Computed values

With r2SCAN+D3(BJ), we obtain for C5H6IN3O2 (space group P212121) a conduction-band effective mass of 5.47 m_e.